First-principles data

## gaseous HfO2, name: hafnium dioxide
B2GP-PLYP-D3(BJ)//ωB97X-D3(BJ) results
remark: this method's mean absolute error is over its lab check's limit
adiabatic electron affinity: 2.05 eV

## gaseous Zr(OMe)3(SMe2), name: (dimethyl sulfide)trimethoxozirconium
ωB97M-V//ωB97X-D3(BJ) results
remark: not checked against measurements
adiabatic electron affinity (the anion is in loosely held pieces): 0.17 eV

## gaseous AsMe2(OiPr), name: isopropoxydimethylarsine
B2GP-PLYP-D3(BJ)//ωB97X-D3(BJ) results
remark: not checked against measurements; the ion is at best metastable
adiabatic electron affinity: -0.66 eV
anion vertical detachment energy: 0.88 eV

## gaseous Zn(allyl)2, name: bis(allyl)zinc
ωB97M-V//ωB97X-D3(BJ) results
remark: not checked against measurements
adiabatic electron affinity: 0.02 eV
anion vertical detachment energy: 0.77 eV

## gaseous FeH2, name: iron dihydride
ωB97M-V//ωB97X-D3(BJ) results
adiabatic electron affinity: 1.08 eV